Calculated properties

[rev-vdW-DF2 on r²SCAN+rVV10 geometries] densified amorphous SiO2, one N2 molecule, at one cell's lowest site, centred 2.56 Å from the nearest atom of the undisturbed glass, closest contact N to O 2.74 Å (remark: not checked against measurements; the glass is a bond-switching model): solution energy (from the free gas, negative if bound) = 0.06 eV